{"compound": "wurtzite AlN with 41.7% Sc on the cation sublattice", "system": "stress-free, one quasi-random Al28Sc20N48 cell, single domain", "method": "DFT-LDA", "remark": "functionals disagree widely", "piezoelectric coefficient e33 [C/m2]": 3.52}
{"compound": "adsorbed cyclic CH(CH2CH3)CH2CH2CH2CH2 on the CoAl(110) surface exposing both Al and Co", "method": "rev-vdW-DF2", "d_max(C-C) within the adsorbate [angstrom]": 1.55, "adsorbate C–H bond length [angstrom]": 1.14}
{"compound": "TiN", "space_group": "Fm-3m", "system": "Ru migration by the vacancy mechanism, on Ti's site, paired with a vacancy of Ti", "method": "PBEsol on r2SCAN geometries", "remark": "not checked against measurements", "solute–vacancy binding energy (positive = attractive) [eV]": 0.30}
{"compound": "anatase (O2Ti)", "system": "substitutional vanadium on the Ti site, in its lowest form at each charge", "method": "DFT (r2SCAN)", "remark": "the supercell may bias an open shell's anisotropy; not checked against measurements", "dE_f/dε_∥ ((001) biaxial strain, tension positive, charge state -1, EF = E_VBM) [meV/%]": -89, "dE_f/dε for uniaxial stress ∥ [100] (ε > 0 in tension, q = -1, EF = E_VBM, min. over orientations) [meV/%]": -59, "maximum strain derivative of the defect formation energy over orientations, uniaxial tension along [100], charge state -1, Fermi level at the VBM [meV/%]": -13}
{"compound": "asymmetric 52.2° grain boundary (5 -11 3)/(-5 -9 7) (Σ31) in CsCl-type IrAl", "method": "DFT (r2SCAN)", "remark": "may depend on the cell's size", "largest interstitial site radius, center to nearest nucleus [angstrom]": 2.20}
{"compound": "amorphous InGaZnO4 (a-InGaZnO4)", "system": "Ga atom (with a share of the trapped electrons; neighbours O at 1.92, 1.94 and 1.94 Å; nearest metal Zn at 2.48 Å; 3.1 Å from the defect) at interstitial H (charge -1; as a hydroxyl; nearest metals Ga at 2.4 Å, Ga at 2.5 Å, Zn at 2.8 Å, Ga at 2.9 Å and Ga at 3.1 Å)", "method": "LAK ΔSCF on r2SCAN geometries", "remark": "not checked against measurements; a learned potential made the glass; metals trap two of the electrons, and in HSE06 such forms are almost never as stable as charge +1; without the cell's charged background, about 0.2 eV higher per unit of positive charge", "Ga 2p XPS binding energy shift vs. the mean over Ga atoms in the defect-free film [eV]": -0.62}
{"compound": "amorphous Al2O3 with 7.2 OH/nm²", "system": "bis(ethylcyclopentadienyl)ruthenium adsorbed on a full inhibitor layer of aniline (bound by aniline + OH* → C6H6N* + H2O; 4.5 per nm²), 1.11 nm² cell", "method": "transition-state theory on rev-vdW-DF2//r2SCAN+rVV10", "remark": "not checked against measurements; one patch of a glass that a learned potential made; the slab has a lower form; with estimated vibrations", "lg(k_des/s⁻¹), molecular desorption, T = 150 °C": 12.4}
{"compound": "bare C54 TiSi2(001) surface", "system": "reaction Ru(chd)(CO)3 → C9H7O3Ru* + H* (by C-H scission; Ru(chd)(CO)3 = tricarbonyl(1,3-cyclohexadiene)ruthenium), 1.57 nm² cell", "method": "RPBE//r2SCAN+rVV10", "remark": "r2SCAN+rVV10 missed its lab check on barriers; the slab has a lower form", "energy of the transition state with respect to the separated reactants [eV]": 0.20}